Compound, Space group, Theory, Remark, Result
YScAl2N4, P4mm, LDA, doubtful: it includes the strain energy of another functional's geometry, E_form -1.74 eV atom⁻¹
tetragonal GaB₂N₂P, "I4̄m2, #119", r2SCAN+rVV10, -, harmonic mean of the directional hole effective masses 0.340 mₑ